First-principles data

Calculations on Sr₂MgCl₆ in No. 12 with r2SCAN+D3(BJ) yield an E_f of -2.61 eV/atom.
Calculations on AgNCO in No. 11 with rev-vdW-DF2 yield an E_f of -0.29 eV/atom. When it is measured, the formation enthalpy is -95.44 kJ/mol, or -0.2473 eV/atom (cyanate).
Calculations on LiMgLa₂Ru₂Si₄ in No. 21 with r2SCAN+rVV10 (remark: doubtful: it includes the strain energy of another functional's geometry) yield an E_f of -0.57 eV/atom.
Calculations on CoCu₃C₆N₆ in No. 162 with PBEsol yield an E_f of 0.35 eV/atom.
With r2SCAN, we obtain for Cd₃HgS₂Se₂ in No. 160 an E_f of -0.62 eV/atom.
Calculations on C₂N₂O₆Se₂ in No. 15 with rVV10 yield an E_f of -0.19 eV/atom.
With r2SCAN, we obtain for La₄Sn₃ in No. 148 an E_f of -0.89 eV/atom.
With PET-OMat-S (machine-learned potential), we obtain for Co₂AuCuSn₄ in No. 164 an E_f of -0.09 eV/atom.
With LDA, we obtain for Ta2Pt in I4/mmm (remark: doubtful: it includes the strain energy of another functional's geometry) an E_f of -0.41 eV/atom.
Calculations on Cu₂CdSnS₂Se₂ in No. 7 with rMS-RPBEl (remark: doubtful: it includes the strain energy of another functional's geometry) yield an E_f of -0.28 eV/atom.
Calculations on RbF5 in I41/amd with PBEsol yield an E_f of -0.97 eV/atom.
Calculations on ordered Sn₀.₂Ge₀.₂Si₀.₆ in No. 12 with LDA (remark: doubtful: it includes the strain energy of another functional's geometry) yield an E_f of 0.07 eV/atom.
With r2SCAN, we obtain for NbSn₂ in No. 181 an E_f of -0.08 eV/atom.
With HSE06, we obtain for PtBiSe in No. 31 (remark: doubtful: it includes the strain energy of another functional's geometry) an E_f of -0.41 eV/atom.
With HSE06, we obtain for Y₂Ni₄In₃ in No. 164 (remark: doubtful: it includes the strain energy of another functional's geometry) an E_f of -0.39 eV/atom.
Calculations on Mg₂AgAlTe₄ in No. 121 with WC (remark: doubtful: it includes the strain energy of another functional's geometry) yield an E_f of -0.55 eV/atom.